* amorphous Ga-Zn oxide (Ga:Zn = 1:5), Zn atom (bonded to 4 O at 1.91 to 2.08 Å) (the higher in coupling of 2 such), defect-free, quenched sample 4: LAK on r2SCAN geometries (remark: such values missed their lab check; a learned potential made the glass) ⁶⁷Zn quadrupole coupling constant (C_Q) 30.6 MHz
* aqueous conversion of [TeO(H2PO4)2(OH)3]⁻ (octahedral, singlet, ligand bound by 2 phosphoryl O, protonated at phosphoryl O ×4) to [Te(HPO4)(H2PO4)(OH)4]⁻ (octahedral, singlet, ligand bound by 2 phosphoryl O, protonated at phosphoryl O ×3), balanced by liquid water; ligand, in any protonation state: phosphate: LC-ωPBE-D3(BJ)/SMD//B3LYP-D4 with no outer waters (remark: not checked against measurements) standard Gibbs free energy change at 25 °C 3.8 kJ/mol
* O diffusion along the Σ9 (221)[1-10] symmetric tilt grain boundary in bcc Mo: RPBE (remark: the same calculation in r2SCAN missed its lab check) Em(O_i) along [1-10] 1.32 eV, Em(O_i) along [11-4] 1.75 eV
* alpha-Al2O3 (R-3c), Ag on Al's site, net spin 2 μB at charge 0 and 1 μB at charge -1: HSE (remark: such values missed their lab check) luminescence band width at 0 K for capture of a hole by the defect with charge -1 0.63 eV
* periclase (magnesium oxide), substitutional Li impurity at the Mg site complexed with a substitutional B impurity at the Mg site (Li_Mg–B_Mg), in its lowest form at each charge: r²SCAN (remark: not checked against measurements) minimum principal component of the elastic dipole tensor for q = 0 (positive = expansive) -3.2 eV, intermediate eigenvalue of the elastic dipole tensor in charge state 0 (positive for lattice expansion) -1.0 eV, P1 in the 0 charge state (elastic dipole principal values ordered P1 ≥ P2 ≥ P3, positive for dilatation of the crystal) 5.5 eV
* dissociation of adsorbed HCl into Cl and H on the mixed Al/Co-terminated (110) surface of CoAl at a precoverage of 7.7 Cl per nm², 0.91 nm² cell: r2SCAN+rVV10//rev-vdW-DF2 (remark: the same calculation in rev-vdW-DF2 missed its lab check on clean surfaces' barriers; the saddle is mainly another motion than the bond's breaking; the slab's lower magnetic state isn't used) energy barrier for the surface reaction from the adsorbed initial state 0.36 eV, reverse barrier referenced to the products adsorbed separately 1.72 eV
* bixbyite In2O3 (Ia-3), Cr on In's site, charge +2, spin 1/2, on the In site with 6 O at a mean 2.19 Å, about C2 symmetry, nucleus: In with 5 O at 2.14 to 2.17 Å, 3.47 Å from the atom with the most spin, mean of 2 alike: HSE e²Qq/h of ¹¹⁵In 253 MHz, η 0.34, site spin magnetisation (Voronoi-cell integration) 0.002 electrons, Ns↑ − Ns↓ in the atom's PAW sphere 0.002 electrons, p-orbital spin population in the atom's PAW sphere 0.001 electrons
* unpassivated clean InSb(110) surface, reaction H2S(g) → SH* + H* (dissociative adsorption; SH goes to the In atom and H to the Sb atom) at two bonded surface atoms (bare In and bare Sb), 1.80 nm² cell: transition-state theory on rev-vdW-DF2//r2SCAN+rVV10 (remark: r2SCAN+rVV10 missed its lab check on barriers) log10 of the reaction rate per free site in s⁻¹ from the gas at 1 Torr and 300 °C -0.4, log10 of the reaction rate per free site in s⁻¹ from the gas at 1 Torr and 400 °C 0.1, log10 of the reaction rate per free site in s⁻¹ from the gas at 1 Torr and 500 °C 0.5, log k (base 10, s⁻¹) referenced to the adsorbed state, T = 300 °C 5.0, log k (base 10, s⁻¹) referenced to the adsorbed state, T = 400 °C 6.2, log k (base 10, s⁻¹) referenced to the adsorbed state, T = 500 °C 7.1
* cluster of 5 Sb atoms on the 2×1-reconstructed Si(100) surface with one H adsorbed on each dimer atom, lowest flat-lying form: r2SCAN+rVV10 (remark: the flat form isn't level) shortest Sb-Sb distance in the cluster 2.67 Å, shortest distance to a surface H atom 3.05 Å, Bader net charge on the supported cluster (positive = electron-deficient) 0.09 e, net Hirshfeld spin moment of the cluster 1.0 μ_B, cluster–support adhesion energy, E_adh (gas-phase cluster fixed in the adsorbed geometry as reference, positive for binding) 0.61 eV
* Ge (Fd-3m) with V on 3.12% of the Ge sites (1.4×10²¹ cm⁻³), periodic array of neutral dopants, at the undoped r2SCAN lattice, no spin-orbit coupling, conduction band edge taken at L: r²SCAN (remark: not checked against measurements) Ec(Γ) − E_CBM in the undoped host -0.062 eV, dopant-induced change in the offset of the zone-center conduction valley from the band edge 0.092 eV, conduction valley offset ΔEΔ from the band edge at k/kX = 0.81 in the undoped crystal 0.346 eV, energy shift upon doping of the conduction valley at 0.81 of the Γ–X distance, measured from the band edge 0.017 eV
* amorphous InGaZnO4 with 6.9 OH per nm², reaction O-H* + InMe2(dmp) → O-InMe(dmp)* + CH4 (first ligand exchange; dmp = 3-dimethylaminopropyl), 1.16 nm² cell: r2SCAN+rVV10 (remark: one patch of a glass that a learned potential made) length of the newly formed In–O bond in the product 2.16 Å
* MFM capacitor at V = 0 (film: Pca21 Hf0.5Zr0.5O2 (001), both electrodes: IrO2 (100) with O termination), 8 cation planes thick, ordered alloy, rutile IrO2 strained to fit the film, abrupt single-domain model, polarization counted from cubic fluorite, with 1/2 O removed and 1/2 F added for each outermost cation at its top interface, polarized away from the top interface: PBEsol with a finer k-mesh on r2SCAN+rVV10 geometries (remark: the same calculation in HSE06 missed its lab check) electron injection barrier at the electrode from which the polarization points away 2.35 eV, electron barrier height for polarization directed toward the interface 1.23 eV, Schottky barrier for holes ΦBp (P away from the contact) 1.67 eV, hole injection barrier at the electrode to which the polarization points 2.78 eV